## WMoTe4 (P-6m2), at 2 GPa
r²SCAN results
computed Eg^dir: 1.019 eV